Calculations on hexagonal InBiO<sub>2</sub> (No. 194) (-2.4% isotropic strain within the (11-20) plane) with HSE06 hybrid DFT (remark: doubtful) yield an energy difference ΔE with respect to the unstrained lattice of 15.12 meV per atom.

With AM05, we obtain for cubic distrontium germanide (No. 225) (uniaxially strained by -1% along [111]) an energy difference ΔE with respect to the unstrained lattice of 0.368 meV per atom and a σ<sub>uniaxial</sub> (tensile > 0) of -0.320 GPa.

With GGA-PBEsol, we obtain for Nowotny–Juza lithium zinc arsenide (ε = +2% along [110], all other strain components zero) an energy difference ΔE with respect to the unstrained lattice of 1.963 meV per atom and a σ<sub>uniaxial</sub> (tensile > 0) of 2.312 GPa.

Calculations on rhombohedral graphite (C) (R-3m) (-2.4% biaxial strain in the (0001) plane, other dimensions held) with SCAN+rVV10 yield an energy difference ΔE with respect to the unstrained lattice of 43.97 meV per atom and an average in-plane stress (σ<sub>xx</sub> + σ<sub>yy</sub>)/2 (tensile > 0) of -35.06 GPa.